First-principles data

Crystal	Space group	System	Method	Electron work function [eV]
(011) orthorhombic ZrWN2 surface	Pnma, no. 62	-	r²SCAN	2.73
(11-20) hexagonal AcVGe3 surface	P63/mmc, no. 194	-	GGA-PBEsol	4.14
(201) cubic AuCd surface	P213, no. 198	-	r²SCAN	4.41
Ti3Mn3Ge2Si	P-62m	(10-10) surface	r²SCAN	3.88
(111) tetragonal TiCrMnC surface	P4/nmm, no. 129	-	r²SCAN	4.16
(01-11) trigonal FeIr2 surface	P-3m1, no. 164	-	r²SCAN	5.25
Nb4WMo2Bi	Pmmm	(101) surface	r²SCAN	3.85
(201) tetragonal Co3NiPt4 surface	P4/mmm, no. 123	-	r²SCAN	5.05